Computed values

HSEsol predicts that AlHg<sub>4</sub>Tl<sub>2</sub>Cl<sub>9</sub> (P1) has a formation energy per atom of -1.0 eV per atom. DFT-r2SCAN predicts that Zn<sub>9</sub>Co<sub>4</sub> (I-43m) has a formation energy per atom of 0.0 eV per atom. r2SCAN+U predicts that ZnNiPdO4 (P4122) has a formation energy per atom of -1.2 eV per atom. r2SCAN+rVV10 predicts that Nb<sub>2</sub>TaTl<sub>2</sub>S<sub>6</sub> (R32) has a formation energy per atom of -1.1 eV per atom. DFT-HSE06 gives Na6Mg3As4S12 (F-43c) (no spin) a formation energy per atom of -0.8 eV per atom. r2SCAN+D4 predicts that Zr<sub>5</sub>N<sub>4</sub> (P-3m1) has a formation energy per atom of -1.8 eV per atom. DFT-r2SCAN predicts that Sn<sub>14</sub>Pt<sub>15</sub>S<sub>18</sub> (R3) has a formation energy per atom of -0.5 eV per atom. DFT-r2SCAN predicts that W<sub>2</sub>Na<sub>2</sub>O<sub>7</sub> (Cmc2<sub>1</sub>) has a formation energy per atom of -2.3 eV per atom. Experimentally, W2Na2O7 (Cmce) has a formation enthalpy of -574.8 kcal/mol (298 K).